Computed values

harmonic transition-state theory on RPBE//rev-vdW-DF2 predicts that cod release from surface-bound IrO(cod) on Ir(100), with both fragments remaining adsorbed (cod: 1,5-cyclooctadiene) (remark: further bonds break past the saddle) has a log10(kf/s⁻¹) at 200 °C of -12.1, a log10(kf/s⁻¹) at 300 °C of -7.6, a log10(kf/s⁻¹) at 400 °C of -4.3 and a log10 of the reverse rate coefficient in s⁻¹ per surface site at 300 °C, for unit coverages of the reacting species of -13.2.

harmonic transition-state theory on r2SCAN+rVV10//rev-vdW-DF2 gives the elementary step Ru(C2H5)Cp(CO)2* → Ru(C2H4)Cp(CO)2* + H* on the Ru(0001) surface precovered with 7.5 CO species per nm² (supercell area of 1.59 nm²) (remark: the same calculation in rev-vdW-DF2 missed its lab check on clean surfaces' barriers; may be too fast, as any rise to the separated fragments isn't counted) a log10(kf/s⁻¹) at 200 °C of 4.0, a log10(kf/s⁻¹) at 300 °C of 5.6, a log10(kf/s⁻¹) at 400 °C of 6.7 and a log10 of the reactive sticking probability at 300 °C, assuming no blocking by the layer of 0.0.

harmonic transition-state theory on r2SCAN+rVV10//rev-vdW-DF2 gives the dissociation of Rh(cyclo[C(CHCH3)CHCHCHCH])(COD)* into Rh(COD)* and cyclo[C(CHCH3)CHCHCHCH]* on the Rh(211) surface (cod: 1,5-cyclooctadiene) (remark: the same calculation in rev-vdW-DF2 missed its lab check on barriers; a bond is so stretched that an adsorbate may be little more than its pieces; an adsorbate's ring lies on the surface, and has nearly left its metal; the slab's lower magnetic state isn't used) a log10(kf/s⁻¹) at 200 °C of 9.6, a log10(kf/s⁻¹) at 300 °C of 10.1 and a log10(kf/s⁻¹) at 400 °C of 10.4.

harmonic transition-state theory on rev-vdW-DF2 predicts that CH3OH* → CH3O* + H* on Mo(321) precovered with 7.2 Cl/nm² (supercell area of 1.11 nm²) (remark: this method missed its lab check on clean surfaces' barriers) has a log10(kf/s⁻¹) at 200 °C of 11.7, a log10(kf/s⁻¹) at 300 °C of 11.9, a log10(kf/s⁻¹) at 400 °C of 12.1 and a log10 of the reverse rate coefficient in s⁻¹ per surface site at 300 °C, for unit coverages of the reacting species of 0.5.

harmonic transition-state theory on r2SCAN+rVV10//rev-vdW-DF2 predicts that the reaction Al(CH3)2Cl* → Al(CH3)2* + Cl* on Al/Ni-terminated NiAl(110) precovered with 3.0 Me-amd per nm² (1.64 nm² cell, Me-amd: N,N'-dimethylacetamidinate) (remark: the same calculation in rev-vdW-DF2 missed its lab check on clean surfaces' barriers; may be too fast, as any rise to the separated fragments isn't counted) has a log10(kf/s⁻¹) at 200 °C of 2.0, a log10(kf/s⁻¹) at 300 °C of 3.4, a log10(kf/s⁻¹) at 400 °C of 4.4 and a log10 of the reactive sticking probability at 300 °C, assuming no blocking by the layer of -9.1.